DFT results

collision-limit rate theory on r2SCAN-D4//ωB97X-D3(BJ) run on gas-phase ligand exchange Co(acac)2 + CH₃OH → Co(CH₃O)(acac) + acacH, Hacac: acetylacetone (enol), acac: acetylacetonate (remark: the same calculation in ωB97M-V missed its lab check on rates; no saddle was found, and the real rate may be far lower) finished: log10 of an upper bound on the rate constant in cm³ molecule⁻¹ s⁻¹ (100 °C, high-pressure limit) = -22.5, log10 of an upper bound on the rate constant in cm³ molecule⁻¹ s⁻¹ (200 °C, high-pressure limit) = -19.3, log10 of an upper bound on the rate constant in cm³ molecule⁻¹ s⁻¹ (300 °C, high-pressure limit) = -17.1, log10 of an upper bound on the rate constant in cm³ molecule⁻¹ s⁻¹ (400 °C, high-pressure limit) = -15.7